DFT results

a Pd20Te7(01-12)/HgCdTe2(100) [zincblende (110)] stack was studied in r²SCAN+rVV10, where its minimum atom–atom distance between film and substrate equals 2.55 Å and its potential step due to the interface dipole equals -0.133 eV.
a CoSi2(111)/AgGaTe2(101) stack was studied in r²SCAN+rVV10, where its minimum atom–atom distance between film and substrate equals 2.54 Å and its potential step due to the interface dipole equals 0.898 eV.
Within r²SCAN+rVV10 with HSE06 band edges, I-4 Cu2ZnSnSe4(100) on F-43m BeSe(100) is found to have a barrier height for holes going from Cu2ZnSnSe4 to BeSe of 0.538 eV and a barrier height for electrons going from BeSe to Cu2ZnSnSe4 of -2.03 eV.
Within r²SCAN+rVV10, a Zr(10-11)/InP(110) stack (remark: this method failed a lab check: work of separation) is found to have a work of separation (WoS) of 3.08 J m⁻².
Within r²SCAN+rVV10, an InP(110)/Mg2GeO4(110) stack is found to have a work of separation (WoS) of 1.65 J m⁻², a minimum atom–atom distance between film and substrate of 2.13 Å and a potential step due to the interface dipole of -0.565 eV.
a CdTe(110)/Nd2O2Se(01-11) stack was studied in r²SCAN+rVV10, where its work of separation (WoS) equals 0.356 J m⁻², its minimum atom–atom distance between film and substrate equals 2.29 Å and its potential step due to the interface dipole equals 0.851 eV.
a ScAl3(111)/Nb4AlC3(0001) stack was studied in r²SCAN+rVV10, where its work of separation (WoS) equals 3.66 J m⁻², its minimum atom–atom distance between film and substrate equals 2.72 Å and its contact potential equals -0.198 eV.
Within r²SCAN+rVV10, a LaCuO3(10-14)/AlInP2(112) [zincblende (110)] stack is found to have a minimum atom–atom distance between film and substrate of 1.61 Å and a potential step due to the interface dipole of 0.755 eV.
Within r²SCAN+rVV10, a VP(10-10)/SrAu2O4(101) stack is found to have a minimum atom–atom distance between film and substrate of 1.62 Å and a potential step due to the interface dipole of 1.47 eV.
Within r²SCAN+rVV10 with HSE06 band edges, hexagonal ZnS(10-10) [4H polytype] covered by Bi2O2Se(101) is found to have a barrier height for holes going from Bi2O2Se to ZnS of 0.315 eV and a barrier height for electrons going from ZnS to Bi2O2Se of -2.18 eV.
Fm-3m TiN(100) on Cmce Ba5Sb4(100) was studied in r²SCAN+rVV10, where its minimum atom–atom distance between film and substrate equals 3.04 Å and its potential step due to the interface dipole equals -1.14 eV.
Within r²SCAN+rVV10 with HSE06 band edges, Nd2O2Te(101) covered by CaSO4(100) (remark: 4f levels left out) is found to have a barrier height for holes going from CaSO4 to Nd2O2Te of -4.90 eV and a barrier height for electrons going from Nd2O2Te to CaSO4 of 1.14 eV.
Within r²SCAN+rVV10 with HSE06 band edges, SrO(100) covered by AlP(100) is found to have a barrier height for holes going from AlP to SrO of 2.32 eV and a barrier height for electrons going from SrO to AlP of -0.185 eV.
a RhSi(110)/SrF2(110) stack was studied in r²SCAN+rVV10, where its minimum atom–atom distance between film and substrate equals 1.72 Å and its potential step due to the interface dipole equals 2.24 eV.
Within r²SCAN+rVV10, P4mm PbTiO3(100) on R-3m Al4C3(0001) is found to have a work of separation (WoS) of 1.82 J m⁻², a minimum atom–atom distance between film and substrate of 1.88 Å and a potential step due to the interface dipole of -0.128 eV.
Within HSE06 + spin-orbit coupling, the In0.4375Ga0.5625As/AlAs interface on In0.375Al0.625As(001) is found to have a barrier height for electrons going from In0.4375Ga0.5625As to AlAs of 0.547 eV, a barrier height for holes going from In0.4375Ga0.5625As to AlAs of 0.472 eV, a computed band gap Eg of In0.4375Ga0.5625As of 0.719 eV and a computed band gap Eg of AlAs of 1.74 eV.
Within r²SCAN+rVV10, a Sr2ZnN2(110)/CuGaSe2(101) stack is found to have a work of separation (WoS) of 1.46 J m⁻², a minimum atom–atom distance between film and substrate of 1.95 Å and a potential step due to the interface dipole of -2.19 eV.
Within r²SCAN+rVV10, a NbAs(101)/SrGa2Te4(010) stack (remark: this method failed a lab check: work of separation) is found to have a work of separation (WoS) of 0.715 J m⁻².
a CuInSe2(110)/cubic CuI(110) stack was studied in r²SCAN+rVV10, where its work of separation (WoS) equals 0.734 J m⁻², its minimum atom–atom distance between film and substrate equals 2.34 Å and its potential step due to the interface dipole equals 0.193 eV.
Bi2OS2(001) covered by SnTe(100) was studied in r²SCAN+rVV10 with HSE06 band edges, where its barrier height for holes going from SnTe to Bi2OS2 equals 1.51 eV and its barrier height for electrons going from Bi2OS2 to SnTe equals 0.829 eV.
Within r²SCAN+rVV10, a MgCN2(01-12)/RbSmS2(10-11) stack is found to have a work of separation (WoS) of 0.315 J m⁻², a minimum atom–atom distance between film and substrate of 2.67 Å and a potential step due to the interface dipole of 1.12 eV.
Within r²SCAN+rVV10, I4/mmm Ca2ZnN2(001) on R-3 MgTiO3(0001), fit 2 is found to have a work of separation (WoS) of 1.38 J m⁻², a minimum atom–atom distance between film and substrate of 1.98 Å and a potential step due to the interface dipole of 0.114 eV.
a ZrGeO4(001)/CaTe(100) stack was studied in r²SCAN+rVV10, where its work of separation (WoS) equals 0.660 J m⁻², its minimum atom–atom distance between film and substrate equals 2.14 Å and its potential step due to the interface dipole equals 0.137 eV.
Ta3HfSi2 (space group Fmm2) was studied in r2SCAN meta-GGA, where its average volume per atom equals 16.5 Å³ per atom.
Within r²SCAN+rVV10 with HSE06 band edges, P-3m1 SrMg2Sb2(10-11) on P-3m1 CaMg2Bi2(10-11) is found to have a barrier height for holes going from SrMg2Sb2 to CaMg2Bi2 of -0.884 eV and a barrier height for electrons going from CaMg2Bi2 to SrMg2Sb2 of -0.159 eV.
Within r2SCAN meta-GGA, amorphous SiO2/HfO2 with an oxide layer of 75% Ti and 25% Ga (remark: a learned potential made the glass) is found to have a threshold voltage shift of 0.003 V, an added stack thickness Δt of 2.34 Å and an energy per cation with respect to the bulk crystalline oxide of 0.202 eV.
Within r²SCAN+rVV10, Fm-3m Rh(110) on C2/m AlNbO4(110) (remark: this method failed a lab check: work of separation) is found to have a work of separation (WoS) of 1.68 J m⁻².
a Nb(100)/TeO2(101) stack was studied in r²SCAN+rVV10 (remark: this method failed a lab check: work of separation), where its work of separation (WoS) equals 4.20 J m⁻².
a NiTe2 contact to single-layer WSe2 was studied in r²SCAN+rVV10 with HSE06 band edges (remark: this method failed a lab check: a barrier's change between two contacts, against spectra), where its Schottky barrier Φn equals 1.06 eV and its Schottky barrier Φp equals 0.685 eV.
Within r²SCAN+rVV10, the Ti-terminated PbTiO3(100) (tetragonal perovskite type)–Pt(111) interface (remark: this method failed a lab check: a work of adhesion's change between two substrates) is found to have an interfacial cleavage energy of 1.26 J m⁻², a work of adhesion Wad (at most 2γ_metal) of 1.26 J m⁻² and an equilibrium contact angle of 114 °.
F-43m BeS(110) on Pnma Sr2Si(100) was studied in r²SCAN+rVV10 with HSE06 band edges, where its barrier height for holes going from BeS to Sr2Si equals -3.23 eV and its barrier height for electrons going from Sr2Si to BeS equals 0.0527 eV.
a SrPd2(100)/NaLuS2(10-14) stack was studied in r²SCAN+rVV10 with HSE06 band edges (remark: this method failed a lab check: a barrier's change between two metals on one substrate), where its Schottky barrier Φn equals 0.655 eV and its Schottky barrier Φp equals 2.59 eV.